- Ra2ZnBi2 (C2/c, No. 15), neutral V_Ra, 30-atom cell, from the pure elements: PET-MAD-S 1.6 (machine-learned potential) E_form 3.14 eV
- Ag5InF8 (I-4, No. 82), neutral V_Ag (4-fold site), 28-atom cell, from the pure elements: HSE06 E_form 0.99 eV
- Hf3C2Sn MAX phase, neutral V_C, 36-atom cell, from the pure elements: r2SCAN E_form 3.27 eV
- Ca2Pd4InSb3 (P-4m2, No. 115), neutral Sb_Ca, 30-atom cell, from the pure elements: BEEF-vdW (remark: doubtful: it includes the strain energy of another functional's geometry) E_form 2.56 eV
- Hf2Zr3C2N3 (Cm, No. 8), neutral V_N (site 2 of 3), 30-atom cell, from the pure elements: HSE06 (remark: doubtful: it includes the strain energy of another functional's geometry) E_form 3.41 eV
- InGa4AsSb4 (Cm, No. 8), neutral V_Ga (site 1 of 4), 30-atom cell, from the pure elements: MACE-MPA-0 (machine-learned potential) E_form 1.26 eV
- Ti2TaW2N5 (P3m1), neutral W-on-Ti antisite (site 1 of 2), 40-atom cell, from the pure elements: HSE06 (remark: doubtful: it includes the strain energy of another functional's geometry) E_form 2.07 eV
- SnSi8C (P1, No. 1), neutral Sn_i, 30-atom cell, from the pure elements: r²SCAN+rVV10 E_form 2.37 eV
- Sr2OsO6 (P-3, No. 147), neutral V_Sr, 27-atom cell, from the pure elements: PBEsol E_form 7.32 eV
- MgCu5 (P6/mmm, No. 191), neutral V_Cu (12-fold site), 36-atom cell, Cu-rich: LDA (remark: doubtful: it includes the strain energy of another functional's geometry) E_form 1.48 eV
- BaTi2Nb2O6 (P4/mmm), neutral Ti vacancy, 33-atom cell, from the pure elements: HSE06 (remark: doubtful: it includes the strain energy of another functional's geometry) E_form 4.22 eV
- YGa2Sb (P4/mmm, No. 123), neutral H_i, 32-atom cell, from the pure elements: r²SCAN-L (remark: doubtful: it includes the strain energy of another functional's geometry) E_form 1.09 eV